tetragonal TiTaN2 (I4_1/amd, #141), tantalum-site vanadium, chemically ordered alloy
functional: RPBE on r²SCAN geometries
magnetic moment of V: 0.83 μB

B1 magnesium oxide, defect pair of magnesium-site titanium and a missing magnesium atom, charge +2, spin 1, about C2v symmetry, nucleus: O with 5 Mg at 2.13 to 2.24 Å, with the most spin, mean of 2 alike
functional: r²SCAN on HSE06 geometries
remark: HSE06, which gave the structure, may spread the hole too far
quadrupole coupling eQVzz/h of ¹⁷O: -10.7 MHz
net spin on the atom (in its Voronoi cell): 0.603 electrons

hydrolytic cleavage of the aluminum–oxygen bond of the Al2O3 model compound AlF2(H2O)-OAl(OH)2(H2O) by H2O in an aqueous medium, microsolvated by 3 additional waters, hydrolysis in pure water
functional: r²SCAN-D4/SMD//B3LYP-D4
remark: this method missed its lab check; includes the metal's uptake of water; the metal may hold too few waters; forms with a further bridge, which can be much lower, were left out
Gibbs energy of the product complex relative to the separated reactants (25 °C): -38.1 kJ/mol

amorphous indium-gallium oxide (1:1 In:Ga), In atom (bonded to 5 O and 1 H; to 5 O without the defect; 1.94 Å from the defect) at an O vacancy holding two H (charge 0; as two H on metals; the missing O was bonded to 2 In and 2 Ga; nearest metals Ga at 2.2 Å, Ga at 2.2 Å, In at 2.3 Å, In at 2.8 Å and In at 3.4 Å)
functional: r2SCAN
remark: not checked against measurements; a learned potential made the glass; with the core hole its sign may differ
initial-state In 1s binding-energy shift (relative to its element's mean in the defect-free film): -0.33 eV
initial-state In 1s binding-energy shift (relative to the same atom without the defect): -0.24 eV

the reaction MoF* → Mo* + F* on Si-terminated Mo3Si(110) precovered with 5.9 F per nm², 1.35 nm² cell
functional: RPBE//rev-vdW-DF2
remark: the barrier may be too high, as the path starts above the reactants' lowest state; the layer rearranges into a higher form than its reference, and a lower one may exist
energy of the transition state less that on the clean surface, both relative to the gas: 1.29 eV

gas-phase dissociative electron attachment e⁻ + Se(NHMe)(NEtMe) → Se(NHMe)⁻ + NEtMe
functional: PBE0-D3(BJ)//ωB97X-D3(BJ)
remark: not checked against measurements
thermochemical threshold energy at 0 K: 0.48 eV

wurtzite gallium nitride, defect pair of gallium-site aluminum and gallium-site boron, charge +1, spin 1/2, about Cs symmetry, nucleus: N with 4 Ga at 1.95 Å, 2.98 Å from the atom with the most spin, mean of 2 alike
functional: HSE06
net p spin on the atom (in its PAW sphere): 0.030 electrons

β-silicon nitride, defect pair of silicon-site aluminum and a missing nitrogen atom, 3-coordinate N site, mean N–Si bond length 1.74 Å, spin-only moments 1 μB (charge -1) and 0 μB (charge -2)
functional: HISS
remark: the pair isn't bound at some charges; such barriers missed their lab check, and real ones can be far lower
classical capture barrier from the configuration-coordinate curves (electron capture at charge -1): 0.34 eV
Marcus capture barrier (electron capture at charge -1): 0.34 eV

gas-phase reaction Si(OCH3)3(OH) + H2O → Si(OCH3)2(OH)2 + CH3OH
functional: PW6B95-D3(BJ)//ωB97X-D3(BJ)
remark: the same calculation in ωB97M-V missed its lab check on activation energies
activation enthalpy at 298 K (from separated reactants, singlet path): 79.4 kJ/mol

isolated Cl adatom on siloxane-terminated α-quartz SiO2(0001)
functional: transition-state theory on rev-vdW-DF2
remark: the same calculation in r2SCAN+rVV10 missed its lab check on barriers; the prefactor is assumed, and may be tenfold off; only a scale, as the barrier is under 3 kT
rate per path of hopping in the easiest direction (100 °C): 4.4e+11 s⁻¹
rate per path of hopping in the easiest direction (250 °C): 1.4e+12 s⁻¹
rate per path of hopping in the easiest direction (400 °C): 2.9e+12 s⁻¹

solute Co at the coherent Rh(111)/Ru(0001) heterointerface, 0.75 nm² of interface per solute atom, supercell with 1:1 surface cells, rotation angle 0°, in-plane strains in Ru of -0.6% and -0.6%
functional: r2SCAN
remark: this method missed its lab check; an idealized interface, with no sites tried inside the Ru; the host has moments that may be an artifact; the conductor would break within itself first
Rice-Wang change in the work of separation per solute atom (negative if embrittling) (solute on the Rh fracture surface): -0.31 eV
change in the work of separation per area (solute on the Rh fracture surface): -0.07 J/m²

clean m-ZrO2(-111), Cl atom (bonded to Al, and to Zr of the surface; one of 2 alike) of intact adsorbed AlCl3, surface concentration Γ = 0.75 nm⁻²
functional: r²SCAN ΔSCF on r²SCAN+rVV10 geometries
remark: its lab check passed, but had no case like this; at best metastable, as a reacted form is lower
core-level Cl 2p3/2 binding energy (from the vacuum level of the adsorbate-free surface, calibrated to one measured line): 204.35 eV

InSb (F-43m) with Ca on 3.12% of the In sites (4.5×10²⁰ cm⁻³), periodic array of neutral dopants, at the undoped r2SCAN+rVV10 lattice, no spin-orbit coupling
functional: LAK on r²SCAN geometries
remark: not checked against measurements
band velocity relative to the undoped band's (corrected for the array's band folding, at the Fermi surface): 0.87
spectral weight kept by the unfolded band (at the Fermi surface): 90 %
share of the band on Ca (at the Fermi surface): 1.7 %
share of the band on the replaced atom before doping (at the Fermi surface): 0.7 %

amorphous In-Ga oxide (In:Ga = 1:2), O atom (neighbours Ga at 1.81 Å (which has 4 O), In at 2.10 Å (6 O), In at 2.11 Å (6 O); 3.83 Å from the defect) at an O vacancy (charge +2; the missing O was bonded to 1 In and 2 Ga; nearest metals Ga at 1.8 Å, Ga at 2.2 Å, In at 2.7 Å, Ga at 3.5 Å and Ga at 3.5 Å), 1 eV broadening, energy scale calibrated to ZnO's measured peak
functional: r²SCAN with half a core hole
remark: such values missed their lab check; a learned potential made the glass; includes a lasting rearrangement of the glass
onset of the O K-edge absorption (where the cross-section reaches 0.25 Mb): 532.01 eV
centroid of the O K-edge absorption (over 528 to 548 eV): 538.82 eV
peak energy of the O K-edge absorption (1st of 2 peaks): 534.4 eV
peak energy of the O K-edge absorption (2nd of 2 peaks): 539.1 eV

clean Mo(110), band of the antisymmetric deformation of CH3 bonded to Si (2 modes per cell) at the reacting site before the step Cl* + SiMe3* → SiMe3Cl (earlier: SiMe3Cl dissociates at its bond to Cl), 1.1 nm² surface cell
functional: PBEsol
remark: not checked against measurements
infrared intensity (per cell, field normal to the surface): 0.7 km/mol

antipolar Pbca phase of ZrO2 with Ba substituted on 6.25% of the cation sites and 3.12% of the O sites vacant for charge compensation, in-plane lattice fixed to the polar phase's (111) plane at 0% biaxial strain, most stable orientation of this phase, one Zr30Ba2O62 special quasirandom structure
functional: HSE06 on r²SCAN+rVV10 geometries
remark: not checked against measurements
energy relative to the polar Pca21 film: -17.1 meV per formula unit

low-density a-InGaZnO4 (ρ = 4.75 g/cm³), O atom (neighbours Ga at 1.84 Å (which has 3 O), Ga at 1.88 Å (4 O), Zn at 2.17 Å (5 O); 2.23 Å from the defect) at an O vacancy with one H 3.6 Å away (charge 0; as H on metal; the missing O was bonded to 1 In, 2 Ga and 1 Zn; the metals nearest to the vacant site are Ga at 1.8 Å, Zn at 2.7 Å, Ga at 3.0 Å, Ga at 3.4 Å and Ga at 3.7 Å)
functional: LAK on r²SCAN geometries
remark: not checked against measurements; a learned potential made the glass; this form is never the stable one in HSE06
isotropic ¹⁷O hyperfine coupling: -97.0 MHz
principal ¹⁷O hyperfine value (smallest in size): -79.0 MHz
principal ¹⁷O hyperfine value (middle in size): -80.0 MHz
principal ¹⁷O hyperfine value (largest in size): -131 MHz

aqueous conversion of [Ba(C2HO4)(H2O)7]⁺ (tricapped trigonal prismatic, singlet, ligand bound by 2 carboxyl O, protonated at carboxyl O) to [Ba(C2HO4)(H2O)8]⁺ (tricapped trigonal prismatic, singlet, ligand bound by 1 carboxyl O, protonated at carboxyl O), balanced by liquid water; ligand, in any protonation state: oxalate
functional: r²SCAN-D4/SMD//B3LYP-D4 with no outer waters
remark: not checked against measurements
standard Gibbs energy change at 25 °C: 16.2 kJ/mol

4H-silicon carbide (P6_3mc, #186), defect pair of carbon-site oxygen and a missing carbon atom, hk configuration on C sites, total magnetic moment 0 μ_B for q = +2 and 1 μ_B for q = +1
functional: DD-r²SCAN
mass-weighted displacement ΔQ between the charge states (+2/+1): 1.58 amu^½ Å
largest displacement of an atom between the charge states (+2/+1): 0.21 Å

aqueous silicon–hydrogen bond oxidation in the Si(SiH3)3–H cluster model of Si with HO2⁻ as the oxidant, etchant conc. 1 M, multistep oxidation, 0 extra explicit H2O
functional: r²SCAN-D4/SMD//B3LYP-D4
remark: this method missed its lab check; with so few waters the separated reactants lie too high, so the etchant seems too reactive
Gibbs energy of the reactant complex relative to the separated reactants (25 °C): 23.3 kJ/mol
Gibbs energy of the intermediate relative to the separated reactants (adduct, 25 °C): -16.3 kJ/mol
Gibbs energy of the second transition state relative to the separated reactants (H-O forms, Si-H breaks and O-O breaks, 25 °C): 7.5 kJ/mol
Gibbs energy of the product complex relative to the separated reactants (25 °C): -426.7 kJ/mol

bixbyite In2O3 (Ia-3), Mg on In's site next to a vacancy of In, on the In site with 6 O neighbours at a mean 2.18 Å and the In site with 6 O neighbours at a mean 2.19 Å, net spin 4 μB at charge +2 and 3 μB at charge +1
functional: HISS + one-dimensional multiphonon theory with HSE06 coupling
remark: the same atoms are lower as another defect; the host also self-traps holes; the repulsion is overstated; such values missed their lab check badly, and real capture can be far faster
direct multiphonon capture cross-section at 300 K (hole capture at charge +1): 2e-21 cm²

amorphous gallium-zinc oxide (2:1 Ga:Zn), O atom (neighbours Ga at 1.83 Å (which has 3 O), Zn at 1.90 Å (4 O), Zn at 1.97 Å (4 O); 1.8 Å from the defect) at an O vacancy with one H 3.5 Å away (charge -1; as H on metal; the missing O was bonded to 2 Ga and 1 Zn; the metals nearest to the vacant site are Ga at 1.3 Å, Ga at 1.8 Å, Zn at 2.1 Å, Ga at 3.2 Å and Ga at 3.5 Å)
functional: HSE06 ΔSCF on r²SCAN geometries
remark: not checked against measurements; a learned potential made the glass; metals trap two of the electrons; without the cell's charged background, about 0.2 eV higher per unit of positive charge
core-level O 1s binding-energy shift (relative to its element's mean in the defect-free film): -1.31 eV

amorphous In-Ga-Zn oxide (In:Ga:Zn = 1:1:2), O atom (bonded to 2 Ga and 2 Zn; 3.91 Å from the defect) at an O vacancy with one H 3.1 Å away (charge -1; as H on metal; the missing O was bonded to 2 Ga and 1 Zn; the metals nearest to the vacant site are In at 1.8 Å, Zn at 2.1 Å, Ga at 2.7 Å, In at 3.0 Å and Ga at 3.1 Å)
functional: HSE06 on r²SCAN geometries
remark: such values missed their lab check; a learned potential made the glass; it may ionize in a larger cell; metals trap two of the electrons, and in HSE06 such forms are almost never as stable as charge +1
quadrupole coupling C_Q of ¹⁷O: -1.63 MHz

amorphous gallium-zinc oxide (1:5 Ga:Zn), O atom (bonded to 4 Zn at 1.94 to 1.96 Å), defect-free, melt-quenched sample 6
functional: HSE06 on r²SCAN geometries
remark: such values missed their lab check; a learned potential made the glass
quadrupole coupling C_Q of ¹⁷O: -1.73 MHz

F-terminated m-HfO2(-111) (18.3 F nm⁻²), surface Hf atom (bonded to 3 O and 4 F, and to O of the adsorbate; 2.2 Å below the adsorbate-free surface's top heavy atom) beside intact adsorbed O3, surface concentration Γ = 0.76 nm⁻²
functional: r²SCAN ΔSCF on r²SCAN+rVV10 geometries
remark: its lab check passed, but had no case like this; the surface is metastable, as it has a lower form; less sure for a transition metal in a compound
core-level Hf 4f7/2 binding-energy shift (relative to the substrate's own line): 1.07 eV
initial-state part of the Hf 4f7/2 shift (relative to the substrate's own line): 0.81 eV
final-state (screening) part of the Hf 4f7/2 shift (relative to the substrate's own line): 0.26 eV

Cl-covered Ta(110) at a coverage of 6.5 Cl atoms/nm², starting from the clean surface, 0.92 nm² supercell
functional: r²SCAN+rVV10
number of broken back bonds in the cell: 0

cubic rhodium aluminide (Pm-3m, #221), bismuth diffusing by the vacancy mechanism, Al-site substitutional–vacancy pair, vacancy also on the Al site
functional: optB86b-vdW on r²SCAN geometries
remark: not checked against measurements
solute-vacancy binding energy (positive if they attract): 0.78 eV

CH3NC(CH2)N(ads) → CH2CN(ads) + CH3N(ads) on η2-phase CuAl(001), Al/Cu-terminated, Miller indices referred to axes b < c < a
functional: harmonic transition-state theory on RPBE//rev-vdW-DF2
remark: the barrier may be too low, as DFT didn't follow the whole path
log10 of the forward rate constant in s⁻¹ (200 °C): 0.1
log10 of the forward rate constant in s⁻¹ (300 °C): 2.5
log10 of the forward rate constant in s⁻¹ (400 °C): 4.3
log10 of the backward rate constant in s⁻¹ (300 °C, per site at unit coverages): 2.4

amorphous In-Ga oxide (In:Ga = 2:1), Ga atom (neighbours O at 1.87, 1.91, 1.96 and 2.24 Å; H at 1.64 Å; nearest metal Ga at 2.81 Å; 1.64 Å from the defect) at an O vacancy holding one H (charge +1; as H on metal; the missing O was bonded to 2 In and 2 Ga; nearest metals Ga at 1.8 Å, In at 2.2 Å, Ga at 2.3 Å, In at 2.4 Å and Ga at 3.4 Å)
functional: HSE06 on r²SCAN geometries
remark: such values missed their lab check; a learned potential made the glass; the structure isn't a minimum in HSE06; the sign means little, as η is near 1
quadrupole coupling C_Q of ⁷¹Ga: 19.1 MHz
field-gradient asymmetry η: 1

gaseous [CuH]2, name: copper monohydride dimer
functional: binary-encounter-Bethe (BEB) theory on G0W0 levels//ωB97X-D3(BJ)
remark: not checked against measurements
total electron-impact ionization cross section at 10 eV: 0.308 Å²
total electron-impact ionization cross section at 12 eV: 0.937 Å²
total electron-impact ionization cross section at 15 eV: 2.07 Å²
total electron-impact ionization cross section at 20 eV: 3.70 Å²
total electron-impact ionization cross section at 30 eV: 5.83 Å²
total electron-impact ionization cross section at 50 eV: 7.87 Å²

the reaction IrCp(CO)2* → Ir(CO)2* + (Cp)* on Ir(111) precovered with 5.0 O per nm², 1.61 nm² cell
functional: harmonic transition-state theory on RPBE//rev-vdW-DF2
remark: an adsorbate's ring lies on the surface, and has nearly left its metal; DFT didn't follow the whole path; may be too fast, as any rise to the separated fragments isn't counted
log10 of the forward rate constant in s⁻¹ (200 °C): 8.5
log10 of the forward rate constant in s⁻¹ (300 °C): 9.3
log10 of the forward rate constant in s⁻¹ (400 °C): 9.9

bare Ge(100) slab with p(2×2) dimer buckling, O atom (bonded to H and C) of intact adsorbed EtCOOH, surface concentration Γ = 0.78 nm⁻²
functional: r²SCAN on r²SCAN+rVV10 geometries
Bader charge of O (ground state): -1.22 e